Calculated properties

| crystal | system | method | Si-Cl separation at the saddle point (bond formed in the reaction) [Å] | Si-H separation at the saddle point (bond formed in the reaction) [Å] | r(Cl-H) at the TS, bond broken [Å] | r‡(Si-Si), bond cleaved in the reaction [Å] | lower bound on the barrier's imaginary frequency along the reaction coordinate at the transition state [cm⁻¹] |
|---|---|---|---|---|---|---|---|
| dimer-reconstructed Si(100)-(2×1) surface with each dimer atom capped by one H | etch step (*Ge)2(*SiH)SiH + HCl(g) → (*Ge)2SiHCl + *SiH2 (HCl breaking the Si-Si dimer bond; Ge in place of two of the site's Si neighbours), cell area 1.18 nm² | r2SCAN+rVV10 | 3.13 | 1.71 | 1.92 | 2.90 | 589 |